[TPSS] Li2TaNbS6 (space group R3): m_h* (harmonic average over directions) = 0.697 mₑ